Task: estimate the RPBE ΔSCF on r2SCAN+rVV10 geometries result for a surface Ru atom (bonded to H and 9 Ru, and to Si of the adsorbate; 1.1 Å below the adsorbate-free surface's top heavy atom) beside reacted SiH3(NiPr2) (split into C6H14NSi (on O and Ru) and 3 × H (on Ru)) on O(2×2)/Ru(0001) surface with hcp-site O at 1/4 ML coverage (0.99 nm⁻² coverage) (remark: its lab check passed, but had no case like this; other products may be lower).
Answer: core-level Ru 3d5/2 binding energy (from the Fermi level, calibrated to one measured line) 279.86 eV and core-level Ru 3d5/2 binding-energy shift (relative to the substrate's own line) -0.13 eV